MFM capacitor at V = 0 (film: Pca21 HfO2 (001), both electrodes: W (110)), 8 cation planes thick, bcc W strained to fit the film, abrupt single-domain model, polarization counted from cubic fluorite, with 1/2 O added and 1/2 H added for each outermost cation at its top interface, polarized away from the top interface, planes counted from the interface that the polarization points away from by r2SCAN+rVV10 (remark: not checked against measurements) => out-of-plane polar cation-anion offset in cation plane 1 0.29 Å, out-of-plane polar cation-anion offset in cation plane 2 0.28 Å, out-of-plane polar cation-anion offset in cation plane 3 0.30 Å, out-of-plane polar cation-anion offset in cation plane 4 0.30 Å, out-of-plane polar cation-anion offset in cation plane 5 0.30 Å, out-of-plane polar cation-anion offset in cation plane 6 0.30 Å
shorted MIM structure with TiC(001) plates and a (001)-oriented P4mm PbZr0.5Ti0.5O3 insulator, 17 cation planes thick, ending in PbO, ordered alloy, rock-salt TiC strained to fit the film, abrupt single-domain model, planes counted from the interface that the polarization points away from by r2SCAN+rVV10 (remark: not checked against measurements; the electrode is strained by up to 7.7%) => out-of-plane polar cation-anion offset in cation plane 1 0.43 Å, out-of-plane polar cation-anion offset in cation plane 2 0.29 Å, out-of-plane polar cation-anion offset in cation plane 3 0.42 Å, out-of-plane polar cation-anion offset in cation plane 4 0.31 Å, out-of-plane polar cation-anion offset in cation plane 5 0.41 Å, out-of-plane polar cation-anion offset in cation plane 6 0.31 Å
short-circuited TiN(111)/wz-Al0.67Sc0.33N(0001)/TiN(111) heterostructure with each electrode terminated by its Ti plane, 8 cation planes thick, ordered alloy with zigzag chains of the rarer cation, rock-salt TiN strained to fit the film, abrupt single-domain model, polarized from bottom to top, with one added N atom in the top electrode, one per 55 Å², neutral cell, planes counted from the interface that the polarization points away from by r2SCAN+rVV10 (remark: not checked against measurements; the electrode is strained by up to 5.6%) => out-of-plane polar cation-anion offset in cation plane 1 0.63 Å, out-of-plane polar cation-anion offset in cation plane 2 0.53 Å, out-of-plane polar cation-anion offset in cation plane 3 0.53 Å, out-of-plane polar cation-anion offset in cation plane 4 0.54 Å, out-of-plane polar cation-anion offset in cation plane 5 0.54 Å, out-of-plane polar cation-anion offset in cation plane 6 0.54 Å
a shorted capacitor of wurtzite Ga0.67Sc0.33N (0001) between Ta-ended TaC(111) electrodes, 8 cation planes thick, ordered alloy with zigzag chains of the rarer cation, rock-salt TaC strained to fit the film, abrupt single-domain model, planes counted from the interface that the polarization points away from by r2SCAN+rVV10 (remark: not checked against measurements) => out-of-plane polar cation-anion offset in cation plane 1 0.57 Å, out-of-plane polar cation-anion offset in cation plane 2 0.57 Å, out-of-plane polar cation-anion offset in cation plane 3 0.56 Å, out-of-plane polar cation-anion offset in cation plane 4 0.56 Å, out-of-plane polar cation-anion offset in cation plane 5 0.56 Å, out-of-plane polar cation-anion offset in cation plane 6 0.57 Å